Calculated properties

At the RPBE on r2SCAN geometries level, Ni_Nb in niobium nitride Nb₄N₃ (space group I4/mmm) (lowest of the nonequivalent sites, elemental-reference or zero-vacancy-energy bounds for the rich limits, equilibrium with other compounds disregarded) (remark: not checked against measurements) shows a Ni impurity formation energy in the Nb-rich limit, referenced to bulk Ni of 2.28 eV and a Ni impurity formation energy in the N-rich limit, referenced to bulk Ni of 0.91 eV.
At the HSE06 (partly with r2SCAN force constants) + T-matrix level, Hf_Ge in argutite (GeO₂) (electrically neutral) (remark: not checked against measurements) shows a lowest phonon scattering resonance frequency (sharp or broad) from phase-shift analysis of 2.1 THz.
According to DD-PBE0 on HSE06 geometries, Au_Ti in antiferrodistortive TiSrO₃ (-2 charge state, S = 1/2, symmetry close to C1) (remark: this charge is never the stable one; some of the distortion may be the host's own) has a summed spin population Σρ(Au) of 0.54 electrons, a summed spin population Σρ(O) of 0.36 electrons, a summed spin population Σρ(Sr) of -0.01 electrons and a summed spin population Σρ(Ti) of 0.10 electrons.
According to PBEsol on HSE06 geometries, Sr_Hf in monoclinic HfO₂ (space group P2₁/c) (charge -1, spin 1/2, about C1 symmetry, nucleus: Hf with 7 O at 2.04 to 2.23 Å, 6.77 Å from the atom with the most spin) (remark: this charge is never the stable one) has a Voronoi spin population of the atom of 0.000 electrons.
At the r2SCAN + transition-state theory with a kT/h prefactor level, an O vacancy near the interface of amorphous Al2O3 on ZnO(11-20) (0.5 Å into the ZnO from interface 1, total charge +2, reaction: H in the O vacancy + H on a nearby anion → the vacancy + H2) (remark: one path at one site in one model; the reactants have a lower arrangement; not checked against measurements) shows a lg(k_f/s⁻¹), ZPE-corrected, at 125 °C of 2.9 and a lg(k_f/s⁻¹), ZPE-corrected, at 400 °C of 7.2.
According to PBEsol on HSE06 geometries, Al on Ge's site next to N on Ge's site in diamond-cubic Ge (space group Fd-3m) (at the measured lattice, charge -1, spin 1/2, about Cs symmetry, nucleus: Ge with 3 Ge at 2.45 to 2.46 Å, with the most spin) (remark: this charge is never the stable one; the isotropic part lacks core polarization) has an isotropic component of the germanium-73 hyperfine tensor of -130 MHz and a ⁷³Ge dipolar hyperfine constant T (A∥ = a_iso + 2T) of -13.1 MHz.
At the r²SCAN level, the V_Lu–Nᵢ complex in Al₃Lu intermetallic (space group Pm-3m) (remark: not checked against measurements) shows a formation energy above that of the most favorable N site, at the Al-rich extreme where the formation energy of a native defect falls to zero of 0.00 eV, a formation energy above that of the most favorable N site, at the Lu-rich extreme where the formation energy of a native defect falls to zero of 2.67 eV and a defect formation energy relative to the lowest-energy N site, with chemical potentials halfway between their extremes of 1.15 eV.
At the RPBE//rev-vdW-DF2 level, SiH3N(CH3)2 adsorbed on Si-terminated CoSi2(111) precovered with 1.3 iPr-amd per nm² (1.49 nm² cell, iPr-amd: N,N'-diisopropylacetamidinate) (remark: the same calculation in rev-vdW-DF2 missed its lab check on clean surfaces; it may split as it lands; the clean surface's cell may differ in width) shows a change in adsorbate binding energy from the clean surface (positive = weakened, negative = strengthened) of 1.72 eV.
At the optB88-vdW//rev-vdW-DF2 level, the deposition of ZrSi₂(s) from ZrF₄(g) and 4 SiH₄(g), releasing 2 SiF₂(g) and 8 H₂(g) (remark: this method missed its lab check, putting depositions too far uphill) shows an E_elec(products) − E_elec(reactants) of 2.19 eV, a free energy change of the reaction at 200 °C, 1 bar of each gas of -0.79 eV, a free energy change of the reaction at 300 °C, 1 bar of each gas of -1.35 eV and a free energy change of the reaction at 400 °C, 1 bar of each gas of -1.93 eV.
At the r2SCAN with HSE06 band edges level, Cr_Ga in gallium aluminum arsenide Ga₇AlAs₈ (space group F-43m) (ordered compound, not a random alloy, Wyckoff site 4a, 4 × As at d_avg = 2.46 Å) (remark: such peaks were too low in GaN; this method missed its lab check on levels) shows an E_em (radiative h⁺ capture, initial charge -1) of 0.79 eV.
At the ωB97M-V//ωB97X-D3(BJ) level, the vapor-phase conversion of IrH(CO)₄ and Zn(C₂H₅)₂ into Ir(C₂H₅)(CO)₄ and ZnH(C₂H₅) by exchange of ligands (remark: not checked against measurements) shows an enthalpy change from reactants to products at 298 K of 43.3 kJ mol⁻¹, a free enthalpy of reaction Δ_rG at 100 °C and 1 bar of 47.4 kJ mol⁻¹, a free enthalpy of reaction Δ_rG at 200 °C and 1 bar of 48.1 kJ mol⁻¹, a free enthalpy of reaction Δ_rG at 300 °C and 1 bar of 48.6 kJ mol⁻¹ and a free enthalpy of reaction Δ_rG at 400 °C and 1 bar of 49.1 kJ mol⁻¹.
According to optB88-vdW//rev-vdW-DF2, adsorbed atomic O on Si-terminated tetragonal-phase WSi₂(112) precovered with 14.5 × 10¹⁴ Si atoms/cm² (slab cell with a surface area of 1.24 nm²) (remark: the same calculation in rev-vdW-DF2 missed its lab check on clean surfaces; the surface itself rearranges; the layer rearranges into a lower form than its reference; an adsorbed state may be short-lived; the search may have missed a lower arrangement of the layer) has an energy of formation from H₂O(g) and H₂(g) of -1.71 eV and a change in adsorbate binding energy from the clean surface (positive = weakened, negative = strengthened) of -0.64 eV.
At the r2SCAN with HSE06 band edges level, Na on Zr's site in ZrSiO4 (space group I41/amd) (with the pure elements as reservoirs) (remark: an unsure finite-size correction; not checked against measurements) shows a ΔH_f (E_F = E_VBM + E_g/2) of 8.42 eV and a most stable charge state with the Fermi level at midgap of -3 e.
According to RPBE//r2SCAN+rVV10, the etch step *Ir + *OH + HF(g) → *Ir-F + H2O(g) (HF turning OH into H2O; once the site has reacted with 1 HF) on unpassivated IrO₂(110) surface (1.20 nm² slab cell) (remark: not checked against measurements; a structure isn't fully relaxed; its electronic state is in doubt; other bonds change too) has a reaction energy ΔE = E(separated products) − E(separated reactants) of 1.01 eV.
According to r²SCAN, O on P's site next to a vacancy of Ga in zinc-blende GaP (space group F-43m) (charge 0, C3v symmetry, local vibrational mode: the 2nd highest of 2, in a phonon gap) (remark: its lab check passed, but had no case like this) has a vibrational frequency in the harmonic approximation of 284 cm⁻¹, a harmonic vibrational frequency (64-site supercell, single k-point) of 283 cm⁻¹ and a ¹⁸O-labelled mode wavenumber in the harmonic approximation (label replacing the ¹⁶O of the defect) of 273 cm⁻¹.
According to collision-limit rate theory on CCSD(T)//ωB97X-D3(BJ), the gas-phase insertion pathway from Ta(CH₃)₃Cl₂ + SiCl₂ to Ta(SiCl₃)(CH₃)₃Cl (remark: the same calculation in ωB97M-V missed its lab check on rates; no saddle was found, and the real rate may be far lower; may be far slower at low pressure) has a log10 rate constant (upper bound, cm3 molecule-1 s-1, 100 °C, high-P limit) of -9.6, a log10 rate constant (upper bound, cm3 molecule-1 s-1, 200 °C, high-P limit) of -9.5, a log10 rate constant (upper bound, cm3 molecule-1 s-1, 300 °C, high-P limit) of -9.5 and a log10 rate constant (upper bound, cm3 molecule-1 s-1, 400 °C, high-P limit) of -9.7.
According to r2SCAN-D4/SMD//B3LYP-D4, the aqueous cleavage of the Si-O bond of Si(C(CH3)3)(OH)2-OSiH3 (a cluster model of a low-k film or a silane's monolayer) by HF with H3O⁺ (3 further explicit waters, etchant at 1 mol/L, its parts already together, associative path) (remark: this method missed its lab check) has a Gibbs energy change ΔG for forming the prereaction complex from the separated reactants at 25 °C of 20.8 kJ mol⁻¹, a ΔG‡(TS1) relative to separated reactants (Si–F formation + 3 H transfers, 25 °C) of 74.4 kJ mol⁻¹, a ΔG for forming the first intermediate, an adduct, from the separate reactants at 25 °C of 39.6 kJ mol⁻¹, a ΔG of TS2 vs. separated reactants (H transfer, 25 °C) of 67.0 kJ mol⁻¹, a ΔG(IM2) relative to isolated reactants (adduct, T = 25 °C) of 62.6 kJ mol⁻¹ and a relative Gibbs energy of intermediate 3 (adduct, 25 °C, separated reactants = 0) of 55.9 kJ mol⁻¹.
According to HSE06 on r2SCAN geometries, an O atom (bonded to 4 In; 3.68 Å from the defect) at an O vacancy (charge 0; the missing O was bonded to 4 In; nearest metals In at 1.8 Å, In at 2.0 Å, In at 2.4 Å, In at 2.7 Å and In at 3.9 Å) in amorphous In-Ga-Zn oxide (In:Ga:Zn = 10:1:1) (remark: such values missed their lab check; a learned potential made the glass) has a NQCC C_Q for ¹⁷O of 1.57 MHz.
At the ωB97M-V/SMD//B3LYP-D4 level, the cleavage of the Si–Si bond in the Si cluster model SiH₂(SiH₃)-SiH₃ by aqueous HF₂⁻ (2 additional explicit water molecules, 1 M etchant, associative mechanism) (remark: this method missed its lab check; the change with temperature is unreliable) shows a Δ‡G at 80 °C (greatest increase from the reactants or any preceding local minimum) of 104.8 kJ mol⁻¹ and a decadic logarithm of the Eyring–Polanyi rate per bond in s⁻¹ at 80 °C with etchant at 1 mol dm⁻³ of -2.6.
At the r2SCAN on HSE06 geometries level, the Ti_Hf–Si_Hf complex in zircon-type HfSiO₄ (charge +1, spin 1/2, about C1 symmetry, nucleus: Si with 5 O at 1.72 to 1.85 Å and 1 Si at 2.53 Å, part of the defect, 3.05 Å from the atom with the most spin) (remark: the isotropic part lacks core polarization) shows a Si-29 contact hyperfine constant of 2.29 MHz and an anisotropic ²⁹Si hyperfine constant b (A∥ = a + 2b) of -0.36 MHz.
According to r²SCAN, zinc blende ZnS doped with 16.7% Ca on the cation sites (fully relaxed, single Zn₄₀Ca₈S₄₈ SQS) (remark: not checked against measurements) has a relative energy with respect to the wurtzite phase of 9.8 meV per formula unit.
According to rev-vdW-DF2, the reaction Ir(hfac)* → Ir(CF3C(O)CC(CF3)O)* + H* on Ir(100) (hfac: hexafluoroacetylacetonate) (remark: this method missed its lab check) has an E_a from the adsorbed reactant of 0.82 eV.
According to DD-PBE0 on HSE06 geometries, the Naᵢ–Zr_Si complex in low quartz (SiO₂) (charge 0, spin 1/2, about C1 symmetry, nucleus: Na with 6 O at 2.14 to 2.47 Å, part of the defect, 3.16 Å from the atom with the most spin) (remark: this charge is never the stable one; the isotropic part lacks core polarization) has an a_iso(²³Na) of 7.45 MHz and a b(²³Na) [A∥ = a + 2b] of 0.56 MHz.
At the r²SCAN level, the Σ9 (114) twin boundary in B20 CoSi (remark: not checked against measurements; r2SCAN probably overstates its magnetism) shows a work of decohesion to relaxed, pristine free surfaces of 3.08 J/m2.
According to r2SCAN+rVV10, W_5 cluster on 1L-MoTe₂ (remark: this method missed its lab check; reactions weren't searched for, so a lower one may exist) has an energy of the configuration with broken surface bonds relative to the lowest-energy intact one of -10.98 eV.
At the r2SCAN on r2SCAN+rVV10 geometries level, an S atom (in COS; bonded to C) of reacted COS (inserted into a surface Si-Si bond) on Si(100)-(2×1) with one OH and one H coadsorbed on each dimer in a non-alternating arrangement along the row (areal coverage of 0.85 per square nanometer) (remark: the surface is metastable, as it has a lower form; other products may be lower; less sure, as electrons probably drifted into a level that the hole pulls down) shows a Bader charge of S with the core hole (hole charge included) of -0.06 e and an extra electrons in the adsorbate's Bader volumes with the core hole relative to the ground state (overestimate of charge transfer) of 0.49.
According to ωB97M-V/SMD//B3LYP-D4, the aqueous cleavage of the In-O bond of InCl2(H2O)-OIn(OH)2(H2O) (a cluster model of In2O3) by HF2⁻ (3 further explicit waters, etchant at 1 mol/L, a path on which the metal first binds the new group) (remark: this method missed its lab check; includes the metal's uptake of water; the metal may hold too few waters; forms with a further bridge, which can be much lower, were left out) has a Gibbs energy change ΔG for forming the prereaction complex from the separated reactants at 25 °C of -56.6 kJ mol⁻¹, a G(TS1) − G(separated reactants) for In–F formation at 25 °C of -42.2 kJ mol⁻¹, a Gibbs free energy of the first intermediate (bond intact, new non-water ligand on the metal) relative to the separated reactants at 25 °C of -77.1 kJ mol⁻¹, a ΔG_TS2 relative to the free reactants (In-F bond forming, T = 25 °C) of -46.5 kJ mol⁻¹, a Gibbs free energy of the second intermediate (bond intact, new non-water ligand on the metal) relative to the separated reactants at 25 °C of -87.1 kJ mol⁻¹ and a relative free energy of TS3 (2 H transfers, 25 °C, isolated reactants = 0) of -43.9 kJ mol⁻¹.
According to RPBE on r2SCAN geometries, the Te knock-on in Sb₂Te₃ (tetradymite structure, site with 6 Sb neighbours, 140 atoms, T = 0 K, r2SCAN+rVV10 lattice, knock-on along [0.09 0.91 -1 -0.23] at 41° to the closest bond direction, path passing 0.9 Å from the Te atom 4.3 Å ahead, one run, E_PKA = 17.2 eV) (remark: not checked against measurements) has a trajectory's peak potential energy above that of the defect-free crystal of 12.52 eV.
According to PW6B95-D3(BJ)//ωB97X-D3(BJ), the gas-phase protolysis Pt(CH3)2(cod) + (CH3)2NNH2 → Pt(CH3N(CH3)NH)(CH3)(cod) + CH4 (cod: 1,5-cyclooctadiene) (remark: the same calculation in ωB97M-V missed its lab check on transition metals' reaction enthalpies) has an enthalpy change from reactants to products at 298 K of -43.3 kJ mol⁻¹.
At the r2SCAN+rVV10 level, the reaction Si-H + HBr → Si-Br + H2 of one molecule with one Si-H bond in hydrogenated amorphous SiCN with 21 atomic percent hydrogen (simulated as Si₄₆N₃₂C₂₆H₂₈) (for a single 1.5 Å bond judged typical, the attacked silicon binding hydrogen at 1.50 Å and three carbon atoms at 1.78, 1.82 and 1.97 Å, the leaving hydrogen binding 1 Si) (remark: the glass is a bond-switching model; this glass's gap and easiest reactions may be those of defects) shows a ZPE(pre-reaction complex) − ZPE(free molecule) − ZPE(empty glass) of 0.05 eV and a zero-point energy correction to the energy of reaction (from the gas-phase molecule and the empty glass, with the by-product released as free gas) of -0.09 eV.
At the r2SCAN+rVV10//rev-vdW-DF2 level, the reaction Cu(C2H4)* → Cu* + C2H4* on Al/Cu-terminated η2-CuAl(001) (axes b < c < a) (remark: this method puts whole depositions too far uphill) shows an energy change of the surface reaction, each species adsorbed on its own of 0.20 eV.
At the HISS level, a near-interfacial silicon vacancy in a SiO₂/Si₀.₇₅Ge₀.₂₅ heterostructure ((001) orientation, Si₀.₇₅Ge₀.₂₅ strained in plane to match silicon) (0.9 Å deep in Si₀.₇₅Ge₀.₂₅, measured from interface 1) (remark: one site in one model; one charge is only metastable; the defect moves or rebonds away from this site; includes a wider rearrangement of the stack; its rebonding leaves an atom further out short of a bond; the same calculation in HSE06 missed its lab check) shows a (-1/-2) charge transition level above the VBM of Si₀.₇₅Ge₀.₂₅ of 1.26 eV.